First-principles data

cadmium mercury zinc selenide CdHg3Zn2Se6 (space group P3m1) / DFT (r2SCAN) (remark: doubtful) / lattice contribution to the c-axis thermal conductivity at 300 K: 0.426 W/m-K
zirconium tin sulfide ZrSnS4 (space group P-3m1), 1/1 superlattice / r2SCAN+D3(BJ) (remark: doubtful: two programs disagree under rev-vdW-DF2) / lattice contribution to the c-axis thermal conductivity at 300 K: 2.241 W/m-K